BiSbSTe2, sheet | PBE | theoretical energy band gap: 1.13 eV
tungsten molybdenum manganese boride WMoMnB2 [Cmmm, orthorhombic] | PBEsol | net spin moment: 0.40 Bohr magnetons per atom
Rh [Fd-3m] | LDA | net spin moment: 0.00 Bohr magnetons per atom
hafnium tantalum carbide HfTa5C6 [P-3m1, trigonal], +2.4% uniaxial deformation along [0001] | PBEsol | average volume per atom: 11.3 Å³/atom